Crystal  Space group  Theory  Result
SnHgSe  Cmme, orthorhombic  r²SCAN+rVV10  Vzz at the Sn nucleus -11.6 ×10²¹ V/m²; asymmetry parameter η of the Sn EFG tensor 0.24; Vzz at the Se nucleus -1.32 ×10²¹ V/m²; asymmetry parameter η of the Se EFG tensor 0.20
IrRu2La5  I4/mcm, tetragonal  r2SCAN  bare Drude plasma energy 2.65 eV; minimum principal-axis bare plasma energy ħω_p,min 2.49 eV; lowest volume plasmon energy Ep 10.72 eV; quasi-static Q_LSPR (−ε1/ε2) at 633 nm 0.14; solar absorptance αs (opaque) 37 %; light transmittance τv of a 10 nm layer 17 %
calcium manganese oxide  I4/mcm, tetragonal  r2SCAN  site-averaged Mn spin moment (incl. induced contributions) 2.93 μB
(N2)(AsF5)  P1  r²SCAN+rVV10  me* (DOS) 1.6 m₀; electron effective density of states (Nc) at 300 K 5.2e+19 cm⁻³; energy separation to the next conduction band 1.97 eV; hole effective mass 27 m₀; mdh* 31 m₀; hole effective density of states (Nv) at 300 K 4.4e+21 cm⁻³
AgPd3Mn2  P4/mmm, tetragonal  r2SCAN  net magnetization 0.0 μB/atom
Ca2CoC4  Ibam  r2SCAN  enthalpy of formation -0.1 eV/atom
IrFeMn2  I-4m2, tetragonal  r2SCAN  lightness in the CIE L*a*b* color space 80; colour parameter a* -2; CIE 1976 b* coordinate 2; CIELAB chroma C* 3
NbP3O9  Cc, monoclinic  HSE06  calculated energy band gap 2.0 eV